* SrV<sub>2</sub>PdS<sub>8</sub> in P-3, no. 147: r2SCAN formation energy from the elements -0.86 eV/atom
* La<sub>4</sub>SnP in P4/mmm, no. 123: MS1 formation energy from the elements -0.75 eV/atom